First-principles data

GGA-PBEsol predicts that MgZnO2 in P3m1 (-2% uniaxial strain along [0001]) has a volume of 11.7 Å³/atom.

GGA-PBEsol predicts that barium ferroniobate in P4/mmm, No. 123 (biaxially strained by -0.75% in the (001) plane) has a volume of 13.1 Å³/atom.